Simulation summary

GaAs (space group F-43m) doped with 6.9×10²⁰ cm⁻³ Sc occupying 3.12% of the Ga sublattice, periodic charge-neutral doping, pristine r2SCAN lattice constants, SOC not included / HSE06 on r²SCAN geometries (remark: not checked against measurements) / band centre of the second-lowest Sc d impurity band in the conduction band above the VBM 2.60 eV / bottom of the second-lowest Sc d level in the conduction band above the valence band edge 2.60 eV / E_top(second-lowest Sc d level, in CB) − E_VBM 2.60 eV / filling of the second-lowest Sc d level in the conduction band 0.0 % / Sc weight of the second-lowest Sc d level in the CB 48 %